Simulation summary

compound  symmetry  functional  remark  result
CrHfSe4  P2/m  r2SCAN+rVV10  -  elastic constant (C11) 103 GPa; elastic constant (C12) 22.1 GPa; elastic constant (C13) 24.7 GPa; elastic constant (C22) 112 GPa; elastic constant (C23) 23.3 GPa; elastic constant (C33) 43.0 GPa
ordered AgGe$_{0.5}$Si$_{0.5}$S$_2$  Pmn2$_1$  r2SCAN meta-GGA  -  elastic constant (C11) 113 GPa; elastic constant (C12) 29.6 GPa; elastic constant (C13) 36.3 GPa; elastic constant (C22) 61.1 GPa; elastic constant (C23) 25.9 GPa; elastic constant (C33) 86.0 GPa
Ta$_2$O$_5$ (tantalum oxide)  Cm  r2SCAN meta-GGA  -  elastic constant (C11) 298 GPa; elastic constant (C12) 105 GPa; elastic constant (C13) 82.1 GPa; elastic constant (C22) 253 GPa; elastic constant (C23) 66.6 GPa; elastic constant (C33) 290 GPa
VMo3Ga2C2  P3m1  r2SCAN meta-GGA  -  elastic constant (C11) 314 GPa; elastic constant (C12) 92.3 GPa; elastic constant (C13) 164 GPa; elastic constant (C33) 314 GPa; elastic constant (C44) 144 GPa; elastic constant (C14) -0.3 GPa
Ba(OH)$_2$  P2$_1$/c  r2SCAN meta-GGA  -  elastic constant (C11) 80.6 GPa; elastic constant (C12) 31.4 GPa; elastic constant (C13) 35.4 GPa; elastic constant (C22) 75.9 GPa; elastic constant (C23) 31.9 GPa; elastic constant (C33) 78.4 GPa
intermetallic Sc$_5$HfAl$_4$  P4/mmm  r2SCAN meta-GGA  -  elastic constant (C11) 116 GPa; elastic constant (C12) 54.3 GPa; elastic constant (C13) 77.5 GPa; elastic constant (C33) 86.3 GPa; elastic constant (C44) 96.4 GPa; elastic constant (C66) 81.3 GPa
intermetallic ScMg$_2$Pd  Cmcm  r2SCAN meta-GGA  -  elastic constant (C44) 31.8 GPa; elastic constant (C55) 54.2 GPa; elastic constant (C66) 27.5 GPa
BaSrSn2  Amm2  r2SCAN meta-GGA  -  elastic constant (C44) 15.0 GPa; elastic constant (C55) 16.9 GPa; elastic constant (C66) 33.2 GPa
intermetallic Y$_2$CuZn$_2$  C2/m  r2SCAN meta-GGA  -  elastic constant (C44) 39.4 GPa; elastic constant (C55) 24.8 GPa; elastic constant (C66) 22.9 GPa; elastic constant (C15) 6.9 GPa; elastic constant (C25) 5.1 GPa; elastic constant (C35) -7.4 GPa
La5Pt  Cm  r2SCAN meta-GGA  elastically unstable  elastic constant (C11) 45.2 GPa; elastic constant (C12) 13.4 GPa; elastic constant (C13) 14.2 GPa; elastic constant (C22) 64.3 GPa; elastic constant (C23) 11.3 GPa; elastic constant (C33) 32.3 GPa
KNdW$_2$O$_8$ (potassium neodymium tungsten oxide)  C2/m  r2SCAN meta-GGA  -  elastic constant (C11) 149 GPa; elastic constant (C12) 75.6 GPa; elastic constant (C13) 61.2 GPa; elastic constant (C22) 172 GPa; elastic constant (C23) 61.8 GPa; elastic constant (C33) 177 GPa
intermetallic TiTa$_2$W$_2$Mo$_4$  C2/m  r2SCAN meta-GGA  -  elastic constant (C46) 0.3 GPa